Mo2Si (P6222) was studied in r2SCAN meta-GGA, where its ρ equals 8.44 g/cm^3, its ΔE vs. competing phases equals 42 meV per atom, its energy of cohesion equals 5.64 eV atom⁻¹ and its D(E_F) equals 0.57 per eV per atom.